harmonic transition-state theory on optB88-vdW//rev-vdW-DF2 run on the reaction Ti(N(CH3)2)2Cl2* + SiH3* → Ti(N(CH3)2)2Cl* + SiH3Cl* on Si-terminated C54-TiSi2(111) (remark: the same calculation in rev-vdW-DF2 missed its lab check on barriers; a pose with a barely broken bond is lower) finished: log₁₀(k_−1/s⁻¹), reverse step, per site with θ = 1 for each reacting adsorbate, T = 300 °C = 6.9
rev-vdW-DF2 run on R-type WS2/MoS2 heterobilayer (WS2 on top) with AbA BcB stacking, sites lettered from the bottom, anions in capitals, strained to a common lattice, doped by two symmetric gates, carriers at 300 K, atoms held fixed, steps are vacuum above minus below, each extrapolated to the plane midway between the outermost atoms (remark: the same calculation in r2SCAN+rVV10 missed its lab check) finished: potential jump when doped with 3×10¹³ e⁻/cm² = 148.0 mV
transition-state theory on r²SCAN+rVV10 run on clean Ru(0001), reaction Hf(NMe2)4 → C8H23HfN4* + H* (by C-H scission; Hf(NMe2)4 = tetrakis(dimethylamido)hafnium) at a full inhibitor layer of N,N-dimethylaniline (bound by PhNMe2 → C8H10N* + ½ H2; 1.9 per nm²), surface cell area 1.57 nm², p = 10 Pa (remark: not checked against measurements; the inhibitors move aside, over an unknown barrier; with estimated vibrations) finished: E_a(from adsorbed state, 250 °C) in the Arrhenius rate law = 1.25 eV, log10 of the frequency factor for reaction of the adsorbed molecule in s⁻¹ at 250 °C = 8.6, log10 of the first-order rate constant for reaction of the adsorbed species, in s⁻¹, at 250 °C = -3.4, log10 of the reverse rate constant in s⁻¹ at 250 °C = 8.4, log10 of the reaction probability at 250 °C = -14.6
ωB97X-D3(BJ) run on gas-phase reaction of RhCl(CO) with SiH4 giving the oxidative-addition product RhH(SiH3)Cl(CO) finished: Rh Hirshfeld charge (first reactant) = 0.40 e, length of the silicon–hydrogen bond that reacts in the second reactant = 1.48 Å, MBO of the reacting Si–H bond in reactant 2 = 0.96, silicon partial charge in reactant 2 (Hirshfeld scheme) = 0.29 e
HISS run on diamond cubic silicon in Fd-3m, Pd_Si-H_i complex, net magnetization 0 μB (q = +1), 1 μB (q = 0) finished: configuration-coordinate difference ΔQ between the q = +1 and q = 0 equilibrium geometries = 1.73 amu^½ Å, largest single-atom relaxation between charge states +1 and 0 = 0.20 Å
PBE0-D3(BJ) run on gaseous MoO2HI finished: d(Mo-O), centre to ligand = 1.662 Å, d(Mo-H), centre to ligand = 1.707 Å, d(Mo-I), centre to ligand = 2.597 Å, IAO partial charge of the central Mo atom = 1.41 e, atoms-in-molecules (AIM) charge of the central Mo atom = 2.24 e
r2SCAN meta-GGA run on H interstitial in amorphous In-Ga-Zn-O (In:Ga:Zn = 2:1:3), q = -1, H attached to an O that binds In at 2.11 Å and 2.25 Å, with the second-nearest O 2.0 Å from H (remark: a learned potential made the glass; this method's wavenumbers just missed their lab check) finished: ν_O-H (harmonic) = 3458 cm⁻¹, O–H distance = 0.980 Å, Bader charge of H = 0.59 e
r2SCAN meta-GGA run on InGaZnO4 (amorphous, low density, 5.24 g/cm³), O atom (bonded to 1 Ga and 3 Zn; 3.20 Å from the defect) at an O vacancy (charge 0; the missing O was bonded to 1 Ga and 2 Zn; nearest metals Zn at 1.4 Å, Zn at 1.6 Å, Ga at 1.6 Å, Zn at 3.5 Å and Ga at 3.6 Å) (remark: such values missed their lab check; a learned potential made the glass) finished: ¹⁷O C_Q = -1.86 MHz, quadrupolar asymmetry = 0.89
HSE06 on r²SCAN+rVV10 geometries run on antipolar orthorhombic (Pbca) Hf0.5Zr0.5O2 with Ti on 6.25% of the cation sites, stress-free, one quasi-random Hf15Zr15Ti2O64 cell (remark: not checked against measurements) finished: calculated VBM–CBM gap (counting any defect levels) = 4.67 eV
ωB97M(2)//PBE0-D3(BJ) run on gas-phase reaction Co(MeCp)(C2H4)2 + H2 → CoH(C2H4)2 + MeCpH (remark: not checked against measurements; far from the other functionals; a ground state's spin is unsure) finished: ΔrH(298 K) = 352.9 kJ mol⁻¹
PBE0-D3(BJ)//ωB97X-D3(BJ) run on cleavage of the CFClBr–Br bond in gas-phase CFClBr2 (remark: not checked against measurements) finished: BDE at 0 K = 2.42 eV
PBE0-D3(BJ)//ωB97X-D3(BJ) run on the product complex of the gas-phase reaction MoCl5 + Si(NH2)4 → Mo(NH2)Cl4 + SiCl(NH2)3, doublet; second reactant: a molecular model of an amino group; surface modeled: silicon nitride (remark: not checked against measurements) finished: enthalpy change from the free reactants at 298 K = -139.4 kJ mol⁻¹